[DFT (PBEsol)] monoclinic Y4ZrRuRhN (11-1) (C2): surface formation energy = 1.45 J/m2
[r2SCAN+rVV10] triclinic (NH4)2K10NaZn6RhF28 (P1): shear modulus = 25 GPa, elastic modulus = 65 GPa
[r2SCAN+U] orthorhombic CuSiO3 (Pnma): largest local moment = 0.72 μB, saturation magnetization = 0.00 T, FM stabilisation energy against the most favourable competing order = -16 meV per magnetic atom
[HSE06 hybrid DFT] chalcopyrite CdSnAs2: volume per atom = 28.4 Å³ per atom
[r2SCAN meta-GGA] tetragonal Hf2CN (001) (I4_1/amd): surface formation energy = 1.80 J/m2
[r2SCAN meta-GGA] tetragonal CuAg2Zn3 (P4/mmm): spin polarization of the current (negative for minority spin) = 0.00 %, ħω_p (minimum over directions) = 8.53 eV, free-carrier plasma frequency along the direction where it is highest = 8.74 eV, bulk resistivity times mean free path, ρ_0λ = 8.9 10⁻¹⁶ Ω m², minimum ρλ over the transport axes = 8.5 10⁻¹⁶ Ω m², ρ × λ (worst-case axis) = 9.9 10⁻¹⁶ Ω m²
[r2SCAN meta-GGA] tetragonal Ti3TcZn (I4mm): volume per atom = 15.6 Å³ per atom
[r2SCAN meta-GGA] orthorhombic Sr2CaTi3Pd6Sb6 (Fdd2): volume per atom = 22.5 Å³ per atom
[DFT (PBEsol)] orthorhombic KNa2PO4 (Pna2_1): formation energy per atom = -2.24 eV atom⁻¹
[r2SCAN meta-GGA] tetragonal PbMoO4 (101) (I4_1/amd): surface formation energy = 0.27 J/m2
[Boltzmann equation in PET-MAD, on a structure that the potential relaxed and DFT didn't] hexagonal CuRhO2 (P6_3/mmc), temperature: 300, grain: 50: mean LTC in 50 nm grains at 300 K from Boltzmann transport calculations using a machine-learned force field = 20.49 W/(m K)
[HSE06 hybrid DFT] cubic ScMgPtIn (F-43m): formation energy per atom = -0.76 eV atom⁻¹
[anisotropic Eliashberg theory in r2SCAN] NiCu3Be4 (Im-3m), spin-orbit: if heavy: superconducting transition temperature from anisotropic Eliashberg theory in r2SCAN, including any correction for spin-orbit coupling = 0.2 K
[r2SCAN+U, with HSE06's ε∞] MnGaV2O8 (P-1): static dielectric constant κ = 20.7
[HSE06 hybrid DFT] tetragonal Mg4AuV3O12 (I-42d): computed energy band gap = 2.89 eV
[phonons alone in PBEsol, at 300 K] rhombohedral Hf2B2C (R-3m): electronic mean free path ℓ at T = 300 K = 39.9 nm